First-principles data

r²SCAN + Landauer transport predicts that O interstitial at the asymmetric Σ75 (3 4̄ 0)/(2 1̄1 10) grain boundary in bcc Mo (52.2°) (stability rank 27 (of 142 sites, from the most stable down) by ML interatomic potential, 0.67 solute atoms per nm² of area) (remark: this method missed its lab check on pure metals' clean boundaries; the solute changed the boundary's structure) has an added area-specific resistance vs. the undoped boundary of 0.061 fΩ m², an area-specific resistance of 1.01 fΩ m², a ⟨R⟩ for electrons impinging from the (3 4̄ 0) grain of 54.6 %, a ⟨R⟩ for electrons impinging from the (2 1̄1 10) grain of 53.9 % and a G/A (Landauer) of 0.5392 ×10¹⁵ S/m². PBEsol + Landauer transport predicts that the symmetric (101)[010] tilt GB in CuAl₂ (θ phase) decorated with O interstitials (4.34 solute atoms/nm²) (remark: the same calculation in r2SCAN missed its lab check on pure metals' clean boundaries; a lower structure of the clean boundary exists) has an added area-specific resistance vs. the undoped boundary of 0.271 fΩ m², an area-specific resistance of 0.910 fΩ m², a R̄ of 47.9 % and a G/A (Landauer) of 0.5264 ×10¹⁵ S/m².